Compound, Space group, Theory, Shear modulus [GPa], Tensile modulus [GPa]
gallium orthoborate (GaBO3), "C2/c, monoclinic", r2SCAN, 35, 88